H interstitial in amorphous In-Hf-O (In:Hf = 5:1), realization no. 4 of the 155-atom cell / HISS (remark: a learned potential made the glass; the activation energy is too high, to judge by measurements on In-Ga-Zn oxides) / long-range migration barrier from the deepest site (charge +1): 1.56 eV
H_i in a-In-Sn-Zn-O (In:Sn:Zn = 4:1:1), realization no. 2 of the 150-atom cell / HISS (remark: a learned potential made the glass; the activation energy is too high, to judge by measurements on In-Ga-Zn oxides) / long-range migration barrier from the deepest site (charge +1): 1.23 eV
H interstitial in amorphous In-Si-O (In:Si = 14:1), realization no. 1 of the 152-atom cell / HSE06 (relaxed in HSE06) (remark: a learned potential made the glass; the activation energy is too high, to judge by measurements on In-Ga-Zn oxides) / long-range migration barrier from the deepest site (charge +1): 1.28 eV
H_i in a-In-Hf-Zn-O (In:Hf:Zn = 3:1:2), mean over samples / HSE06 (remark: a learned potential made the glass; the activation energy is too high, to judge by measurements on In-Ga-Zn oxides) / long-range migration barrier from the deepest site (charge +1): 1.31 eV